Cs2NiCl5 (P4/mmm) / DFT (r2SCAN) / theoretical band gap: 0.93 eV
SnPtS$_3$Te (No. 156), uniaxial strain ε = +0.8% along [11-20] / r2SCAN+rVV10 / density of states within about 0.2 eV of the Fermi level: 0.222 states/eV per atom / energy relative to the unstrained cell: 0.352 meV/atom / uniaxial stress, positive in tension: 0.803 GPa
Ta-Ag compound Ta$_3$Ag (No. 223) / hybrid DFT (HSE06) / energy of formation: 0.30 eV per atom
Ni$_3$GeS$_2$ (No. 194) / r2SCAN+D3(BJ) / energy of formation: -0.24 eV per atom